DFT results

When a neutral Sb interstitial in In3AlP3Sb (Pm) (32-atom cell, from the pure elements) is calculated with LDA (remark: doubtful: it includes the strain energy of another functional's geometry), the formation energy is 2.3 eV.
When a neutral zirconium vacancy (VZr) in Zr3TiNb3N8 (R-3m, No. 166) (30-atom cell, chemical potentials of the pure elements) is calculated with PBEsol, the formation energy is 4.1 eV.
When a neutral silver vacancy (VAg) in PtAu4Ag (Cmc21, No. 36) (36-atom cell, chemical potentials of the pure elements) is calculated with r2SCAN, the formation energy is 0.8 eV.
When a neutral potassium vacancy (VK) in KLaO2 (P63/mmc, No. 194) (32-atom cell, chemical potentials of the pure elements) is calculated with r2SCAN, the formation energy is 3.7 eV.